First-principles data

[r²SCAN] LiMgAlH6 (P321): energy to give off H2 = 0.34 eV per molecule, mass that the first step gives off as H2 = 3.14 %
[r²SCAN] tetragonal InCsH4 (I41/amd, tetragonal) (remark: the crystal is unstable): energy to give off H2 = -0.14 eV per molecule
[r²SCAN] tetragonal Mg2LaH7 (P41212, tetragonal): energy to give off H2 = 0.80 eV per molecule, mass that the first step gives off as H2 = 2.07 %
[r²SCAN] orthorhombic Nb5H4 (Cccm, orthorhombic): energy to give off H2 = 1.12 eV per molecule, mass that the first step gives off as H2 = 0.10 %
[r²SCAN] α-lithium aluminum hydride (remark: the crystal is unstable): energy to give off H2 = 0.06 eV per molecule
[r²SCAN] rhombohedral AlLaH6 (R-3m, rhombohedral): energy to give off H2 = 0.46 eV per molecule, mass that the first step gives off as H2 = 1.76 %